Simulation summary

1. bare W(110), surface W atom (bonded to 10 W, and to C of the adsorbate; level with the adsorbate-free surface's top heavy atom) beside intact adsorbed EtCOOH, coverage 0.88 per nm²: r2SCAN ΔSCF on r2SCAN+rVV10 geometries (remark: its lab check passed, but had no case like this) W 4f7/2 binding energy (referenced to the Fermi level, calibrated to one measured line) 31.11 eV, W 4f7/2 BE shift from the substrate signal -0.28 eV, W 4f7/2 BE shift from the substrate line (initial-state part only) -0.12 eV, core-hole screening contribution to the W 4f7/2 BE shift relative to the substrate signal -0.16 eV